Simulation summary

According to r2SCAN meta-GGA, the (11-20) facet of MgZnO2 (P3m1) (film thickness 9.8 Å) (remark: doubtful: it includes the strain energy of another functional's geometry) has a surface energy γ of 1.36 J/m².
At the PET-OMat-S (machine-learned potential) level, the (100) facet of Ru3Co (Imm2) (film thickness 8.0 Å) shows a surface energy γ of 2.93 J/m².
At the SevenNet-0 (machine-learned potential) level, the (100) facet of MgZn3S4 (Pmn21) (film thickness 5.7 Å) shows a surface energy γ of 0.48 J/m².
According to DFT (PBEsol), the (010) surface of Ag2CuSn (P21/m) (6.9 Å film) has a surface energy γ of 0.87 J/m².
At the LDA (VWN) level, the (110) facet of CsCl-type ScRu (film thickness 6.7 Å) (remark: doubtful: it includes the strain energy of another functional's geometry) shows a surface energy γ of 2.28 J/m².
According to PET-OMat-S (machine-learned potential), the (110) facet of Heusler ScCu2In (Fm-3m) (film thickness 4.5 Å) has a surface energy γ of 1.25 J/m².
At the PBE+D3(BJ)+U level, the (11-20) surface of LuCuNI (P3m1) (3.7 Å film) (remark: doubtful: it includes the strain energy of another functional's geometry) shows a surface energy γ of 0.82 J/m².
At the MACE-MPA-0 (machine-learned potential) level, the (010) facet of hessite (silver(I) telluride) (film thickness 4.4 Å) shows a surface energy γ of 0.20 J/m².
According to MACE-MPA-0 (machine-learned potential), the (11-20) facet of Zn5S2Se2Te (R3m) (film thickness 7.9 Å) has a surface energy γ of 0.23 J/m².
At the DFT (PBEsol) level, the (010) facet of TiSi (titanium monosilicide) (Cmmm) (film thickness 12.4 Å) shows a surface energy γ of 1.37 J/m².
According to vdW-DF-C09, the (110) surface of Ni2InSn (Fm-3m) (4.5 Å film) has a surface energy γ of 1.17 J/m².
At the DFT (PBEsol) level, the (10-10) facet of MgPdO2 (R-3m) (film thickness 3.5 Å) shows a surface energy γ of 0.88 J/m².
At the DFT (PBEsol) level, the (111) facet of cubic cesium tin(IV) bromide (film thickness 6.2 Å) shows a surface energy γ of 0.06 J/m².
At the DFT (PBE) level, the (010) facet of PdPt5Ge3 (Amm2) (film thickness 5.8 Å) (remark: doubtful: it includes the strain energy of another functional's geometry) shows a surface energy γ of 1.32 J/m².
According to MACE-MPA-0 (machine-learned potential), the (10-10) facet of NiAs-type SnCu (film thickness 7.1 Å) has a surface energy γ of 0.62 J/m².
According to DFT (PBE), the (010) surface of TiMo (Cmmm) (7.0 Å film) has a surface energy γ of 2.19 J/m².
According to PET-OMAD-S (machine-learned potential), the (010) facet of Zr3WRu2Si3 (Amm2) (film thickness 11.9 Å) has a surface energy γ of 2.52 J/m².
At the PW91 level, the (10-10) facet of L11 NiCu (film thickness 4.3 Å) (remark: doubtful: it includes the strain energy of another functional's geometry) shows a surface energy γ of 2.26 J/m².
At the DFT (PBE) level, the (010) facet of Al2GaP2As (Imm2) (film thickness 11.7 Å) shows a surface energy γ of 0.91 J/m².
At the PET-OMat-S (machine-learned potential) level, the (110) facet of AgCuAl2 (P4mm) (film thickness 7.9 Å) shows a surface energy γ of 1.00 J/m².
At the MACE-MPA-0+D3(BJ) (machine-learned potential) level, the (100) facet of SnSiO4 (P-421m) (film thickness 4.5 Å) shows a surface energy γ of 0.71 J/m².
According to DFT (PBEsol), the (100) facet of Ru2PSb (Pmn21) (film thickness 4.7 Å) (remark: doubtful: it includes the strain energy of another functional's geometry) has a surface energy γ of 1.50 J/m².
At the DFT (PBEsol) level, the (001) facet of HfTa2Si6 (C222) (film thickness 6.6 Å) shows a surface energy γ of 2.60 J/m².
According to r2SCAN meta-GGA, the (010) facet of Hg3Zn2SeTe4 (Cm) (film thickness 9.0 Å) (remark: doubtful: it includes the strain energy of another functional's geometry) has a surface energy γ of 0.19 J/m².